DFT results

1. bare Mo(110), band of the scissor of CH2 bonded to C and three Mo (one mode per cell) at the reacting site after the step Et* → CH2=CH2* + H* (earlier: Et is adsorbed alone), 1.1 nm² cell: r2SCAN+rVV10 (remark: such values missed their lab check in r2SCAN+rVV10; the product may have lower forms) vibrational frequency in the harmonic approximation 1430 cm-1
2. amorphous InGaZnO4 with 6.9 OH per nm², band of the Ga-O stretch of O bonded to Ga and Mo (mixed with the Mo-O stretch of O bonded to Ga and Mo; one mode per cell) at the reacting site after the step O-MoO2Cl* + H2O → O-MoO2(OH)* + HCl (earlier: MoO2Cl2 binds at O-H and loses Cl as HCl), 1.2 nm² cell: r2SCAN+rVV10 (remark: such values missed their lab check in r2SCAN+rVV10; one small patch, and a learned potential made the glass; the product may have lower forms) vibrational frequency in the harmonic approximation 511 cm-1, harmonic frequency ω of the deuterated analog (D for H) 510 cm-1
3. AlN(10-10), with one OH on each top Al and one H on each top N, band of the antisymmetric N-C stretch of CH3 bonded to N (3 modes per cell) at the reacting site after the step O-H* + Hf(NMe2)4 → O-Hf(NMe2)3* + HNMe2, 0.9 nm² cell: DFT (PBEsol) (remark: the product may have lower forms) intensity-weighted average harmonic wavenumber 1177 cm-1
4. Q³ α-cristobalite SiO<sub>2</sub>(101) surface (4.9 SiOH nm⁻²), band of the C-H stretch of CH bonded to two C and O (3 modes per cell) at the reacting site after the step O-H* + Hf(OiPr)4 → O-Hf(OiPr)3* + iPrOH, cell area 1.6 nm²: DFT (PBEsol) (remark: such values missed their lab check in r2SCAN+rVV10; another conformer than in r2SCAN+rVV10; the product may have lower forms) intensity-weighted average harmonic wavenumber 2895 cm-1
5. 4H-SiC, Si–Si defect pair (SiC–SiC), 4H polytype, charge 0, Cs symmetry, local vibrational mode: the 2nd highest of 5, mainly a stretch of Si-Si, in a phonon gap: RPBE at r2SCAN's lattice (remark: its lab check passed, but had no case like this) vibrational frequency in the harmonic approximation 668 cm-1
6. bare hexagonal La2O3(0001), band of the rock of CH3 bonded to Si (mixed with the antisymmetric Si-C stretch of CH3 bonded to Si; the lower in wavenumber of 2 such; 2 modes per cell) at the reacting site after the step SiMe3(NMe2) → SiMe3* + NMe2*, 1.2 nm² cell: r2SCAN+rVV10 (remark: such values missed their lab check in r2SCAN+rVV10; the product may have lower forms) intensity-weighted average harmonic wavenumber 751 cm-1, harmonic frequency ω of the deuterated analog (D for H) 619 cm-1
7. H-terminated Si(100)-(2×1) (one H per dimer atom), band of the C-C stretch of CH bonded to two C and Ru (mixed with the bend of CH bonded to two C and Ru; the higher in wavenumber of 2 such; 2 modes per cell) at the reacting site after the step Si-H* + RuCp2 → Si-Ru(C5H5)* + CpH, cell area 1.2 nm²: DFT (PBEsol) (remark: the product may have lower forms) intensity-weighted average harmonic wavenumber 1346 cm-1
8. β-Si<sub>3</sub>N<sub>4</sub>(10-10) with surface densities of 4.5 nm⁻² for NH<sub>2</sub> and 4.5 nm⁻² for NH, band of the symmetric N-H stretch of weakly hydrogen-bonded NH2 bonded to Si (one mode per cell) at the reacting site after the step N-H* + Hf(NMe2)4 → N-Hf(NMe2)3* + HNMe2, cell area 1.3 nm²: r2SCAN+rVV10 (remark: such values missed their lab check in r2SCAN+rVV10; the product may have lower forms) vibrational frequency in the harmonic approximation 3441 cm-1, harmonic frequency ω of the deuterated analog (D for H) 2489 cm-1
9. unpassivated Ge(100) reconstructed into asymmetric dimers with p(2×2) periodicity, band of the Hf-N stretch of N bonded to two C and Hf (mixed with the rock of CH3 bonded to N; symmetric N-C stretch of CH3 bonded to N; one mode per cell) at the reacting site after the step Hf(NMe2)4 → Hf(NMe2)3* + NMe2*, cell area 1.3 nm²: rev-vdW-DF2 (remark: the product may have lower forms) vibrational frequency in the harmonic approximation 536 cm-1
10. zinc blende InP, Sn–P defect pair (SnIn–PIn), charge +1, Cs symmetry, local vibrational mode: the highest of 11: PBEsol at r2SCAN's lattice vibrational wavenumber in the harmonic approximation using a cell with 64 sites and a single k point 388 cm-1
11. hydroxylated monoclinic HfO2(-111), with 2.3 terminal OH and 2.3 bridging OH per nm², band of the skeletal bend at C bonded to two C and N (mixed with the skeletal bend at CH bonded to two C; the 2nd highest in wavenumber of 3 such; one mode per cell) at the reacting site after the step OH* + aniline → NHPh* + H2O, 1.3 nm² cell: r2SCAN+rVV10 (remark: such values missed their lab check in r2SCAN+rVV10; the product may have lower forms) vibrational frequency in the harmonic approximation 558 cm-1
12. wurtzite ZnO, Li–Ag defect pair (Li<sub>i</sub>–Ag<sub>Zn</sub>), charge 0, Cs symmetry, local vibrational mode: the 2nd highest of 6: PBEsol at r2SCAN's lattice (remark: its lab check passed, but had no case like this; may lie within the host's longitudinal optical band) vibrational frequency in the harmonic approximation 597 cm-1
13. hexagonal GaN, S–B defect pair (SN–BGa), charge +1, Cs symmetry, local vibrational mode: the 2nd highest of 8: r2SCAN meta-GGA vibrational frequency in the harmonic approximation 795 cm-1, mode wavenumber in the harmonic approximation (defect B as B-10 rather than B-11) 817 cm-1
14. 2H-WSe<sub>2</sub> [P6<sub>3</sub>/mmc], P on the Se site (PSe), 2H polytype, at the measured lattice, charge 0, C3v symmetry, local vibrational mode: the 2nd highest of 2, mainly a stretch of W-P, degenerate: HSE06 hybrid DFT vibrational frequency in the harmonic approximation 359 cm-1
15. alpha-quartz GeO<sub>2</sub> [P3<sub>1</sub>21], H–F defect pair (H<sub>i</sub>–F<sub>O</sub>), charge 0, C1 symmetry, local vibrational mode: the highest of 3, mainly a stretch of Ge-H: PBEsol at r2SCAN's lattice vibrational frequency in the harmonic approximation 2251 cm-1
16. Ru(0001) with hcp-site O at one-quarter-monolayer coverage in a (2×2) arrangement, band of the C-H stretch of CH bonded to two C and Ru (8 modes per cell) at the reacting site after the step RuCp2 → C10H9Ru* + H* (RuCp2 dissociates at a C-H bond of a ring), cell area 1.0 nm²: r2SCAN+rVV10 (remark: such values missed their lab check in r2SCAN+rVV10; the product may have lower forms) intensity-weighted average harmonic wavenumber 3225 cm-1, anharmonic wavenumber estimated from a Morse potential 3099 cm-1, harmonic frequency ω of the deuterated analog (D for H) 2395 cm-1
17. cubic diamond (C), C–Ge defect pair (C<sub>i</sub>–Ge<sub>C</sub>), charge -1, Cs symmetry, local vibrational mode: the 5th highest of 5 found about its light atoms, mostly of atoms other than the defect's C: r2SCAN meta-GGA (remark: the defect has a further local mode, which wasn't calculated) vibrational frequency in the harmonic approximation 1407 cm-1, ω<sub>harm</sub> (¹²C → ¹³C at the defect's C) 1405 cm-1
18. TiN(111), with a full layer of O in the places of the next N, band of the symmetric Ti-O stretch of O bonded to three Ti (the higher in wavenumber of 2 such; one mode per cell), cell area 0.9 nm²: rev-vdW-DF2 (remark: such values missed their lab check in r2SCAN+rVV10; an idealized termination) vibrational frequency in the harmonic approximation 597 cm-1
19. HfZrO<sub>4</sub> [Pc], H–H defect pair (H<sub>i</sub>–H<sub>i</sub>), polar orthorhombic phase, Hf and Zr in alternate (001) planes, charge -2, C1 symmetry, local vibrational mode: the highest of 6: r2SCAN meta-GGA vibrational frequency in the harmonic approximation 1673 cm-1, vibrational wavenumber in the harmonic approximation using a cell with 96 sites and a single k point 1672 cm-1, harmonic vibrational frequency of the doubly deuterated defect (both H → D) 1195 cm-1
20. hydroxylated monoclinic ZrO2(001), with 7.5 bridging OH per nm², band of the bend of OH bonded to two Zr (mixed with the antisymmetric Zr-O stretch of OH bonded to two Zr; the 4th highest in wavenumber of 4 such; one mode per cell) at the reacting site after the step O-H* + HfCl4 → O-HfCl3* + HCl, 1.1 nm² cell: DFT (PBEsol) (remark: such values missed their lab check in r2SCAN+rVV10; the product may have lower forms; less sure, as it couples to atoms that were held) vibrational frequency in the harmonic approximation 409 cm-1
21. bare iridium (111) substrate, band of the bend of IrH bonded to 9 Ir (2 modes per cell) at the reacting site after the step OH* → O* + H* (earlier: OH is adsorbed alone), cell area 1.0 nm²: DFT (PBEsol) (remark: such values missed their lab check in r2SCAN+rVV10; the product may have lower forms) intensity-weighted average harmonic wavenumber 388 cm-1